HSE06-D3(BJ)//r2SCAN+rVV10 gives the reaction O-Zr(C5H5)(NMe2)(OH)* + H2O → O-Zr(C5H5)(OH)2* + HNMe2 (co-reactant's ligand exchange; following O-H* + ZrCp(NMe2)3 → O-Zr(C5H5)(NMe2)2* + HNMe2 and then O-Zr(C5H5)(NMe2)2* + H2O → O-Zr(C5H5)(NMe2)(OH)* + HNMe2; the grafted Zr is bonded to one O of the surface) on OH-terminated α-cristobalite SiO$_2$(101) with 4.9 OH nm⁻² as single silanols (1.63 nm² surface cell) (remark: r2SCAN+rVV10 missed its lab check on barriers) an E(TS) − E(adsorbed reactants) of 0.41 eV, a saddle-point energy relative to the reactant asymptote of -0.31 eV, an activation barrier for the reverse reaction, starting from the adsorbed products of 0.94 eV and an effective barrier with desorption included (largest climb from any state to a later one along the reaction path) of 0.74 eV.